Simulation summary

1. rhombohedral Ga1 Sn6 Te8(11-23) surface (R-3): r2SCAN+rVV10 surface energy 0.29 J m⁻²
2. monoclinic Ga1 In15 Sb16(041) surface (Cm): r2SCAN+rVV10 surface energy 0.48 J m⁻²
3. cubic Cr3 N1 Nb3(311) surface (Fd-3m): r2SCAN+rVV10 surface energy 3.10 J m⁻²
4. tetragonal Ag1 Cd2 Ga1 Se4(001) surface (I-42m): r2SCAN+rVV10 surface energy 0.55 J m⁻²
5. cubic Mn3 Ni12 Sb1(211) surface (Im-3m): r2SCAN surface energy 2.18 J m⁻²
6. monoclinic Ge1 La2 Mg1 O6(010) surface (P21/c): r2SCAN surface energy 1.36 J m⁻²
7. cubic In1 Ta3(111) surface (Pm-3n): r2SCAN surface energy 2.07 J m⁻²
8. hexagonal In6 Ni4 Y1(20-21) surface (P-6m2), treated as non-magnetic: r2SCAN surface energy 0.96 J m⁻²
9. hexagonal I1 O6 Rb1 Sn1(0001) surface (P6322): r2SCAN surface energy 0.33 J m⁻²
10. orthorhombic Co2 Ga9 Y3(011) surface (Immm): r2SCAN surface energy 1.26 J m⁻²
11. monoclinic Ba3 O6 Ru1(111) surface (P21/c): r2SCAN+rVV10 surface energy 0.66 J m⁻²
12. La4SiO2 (I4/mmm), (105) surface: r2SCAN surface energy 0.68 J m⁻²
13. Sr2Pd2Sb (C2/c), (31-1) surface: r2SCAN+rVV10 surface energy 0.85 J m⁻²
14. triclinic Ag8 Ga7 In1 S8 Se8(1-21) surface (P1): r2SCAN surface energy 0.39 J m⁻²
15. cubic Mg1 Pd6 Sb1(111) surface (Fm-3m): r2SCAN surface energy 1.25 J m⁻²
16. trigonal Ca1 O6 Pd1 Te1(0001) surface (P-31c): r2SCAN (remark: may be polar) surface energy 1.79 J m⁻²
17. tetragonal In1 La4 Te3(100) surface (I4/mmm): r2SCAN+rVV10 surface energy 0.65 J m⁻²
18. tetragonal Bi2 Ca1 Na1(311) surface (P4/mmm): r2SCAN surface energy 0.43 J m⁻²
19. chalcopyrite ZnSiP2(102) surface: r2SCAN+rVV10 surface energy 1.16 J m⁻²
20. NASICON-type CaTi4(PO4)6(01-12) surface: r2SCAN (remark: may be polar) surface energy 1.02 J m⁻²
21. Y16Al15SiO48 (P-1), (211) surface: r2SCAN surface energy 1.61 J m⁻²
22. tetragonal Be1 P2 Pb1(116) surface (I-42d): r2SCAN (remark: may be polar) surface energy 0.72 J m⁻²
23. orthorhombic Hg4 S3 Se1(230) surface (Pmn21): r2SCAN+rVV10 (remark: perhaps lowered by a distortion) surface energy 0.27 J m⁻²
24. orthorhombic B6 Nb5(081) surface (Cmmm): r2SCAN surface energy 3.14 J m⁻²
25. trigonal Al1 Fe8 Ta3(01-11) surface (P3m1): r2SCAN surface energy 2.74 J m⁻²
26. cubic Hf1 Na1 O6 Sb1 Sr1(210) surface (F-43m): r2SCAN (remark: may be polar) surface energy 1.68 J m⁻²
27. tetragonal Be1 P2(112) surface (I41/amd): r2SCAN surface energy 1.00 J m⁻²
28. orthorhombic Hg1 Te4 Zn3(210) surface (Pmn21): r2SCAN+rVV10 surface energy 0.34 J m⁻²
29. triclinic P1 S4 Sb1(01-3) surface (P-1): r2SCAN+rVV10 surface energy 0.13 J m⁻²
30. Ti2TcOs (Fm-3m), (221) surface: r2SCAN+rVV10 surface energy 3.46 J m⁻²
31. W3Re (Fm-3m), (331) surface: PBEsol surface energy 3.67 J m⁻²
32. MgB2C2 (Ibam), (001) surface: r2SCAN surface energy 1.22 J m⁻²